We ran PBEsol at r2SCAN's lattice on the (Va_Si + H_i) complex in 3C-SiC (3C, q = -1, C_3v) and found that its hydrogen–carbon bond distance in the defect center is 1.112 Å.